Simulation summary

We ran LDA on Pb4Te2Br3Cl (space group Cm) (remark: doubtful: it includes the strain energy of another functional's geometry) and found that its energy of mixing from Pb2TeBr2 and Pb2TeCl2 in the R-3m structure is 1.123 meV/atom.
When monoclinic Pb2TeBrCl (space group No. 12) is calculated with LDA (VWN) (remark: doubtful: it includes the strain energy of another functional's geometry), the energy of mixing from Pb2TeBr2 and Pb2TeCl2 in the R-3m structure is 1.483 meV/atom.